Calculated properties

Ir (iridium) [Fm$\bar{3}$m], random substitution of iridium by vanadium, c = 2.9/100 per lattice site | GGA-PBEsol | typical d$_{NN}$(V–V): 4.49 Å | typical shortest V–Ir distance for each V atom: 2.65 Å | typical d$_{NN}$(Ir–Ir): 2.69 Å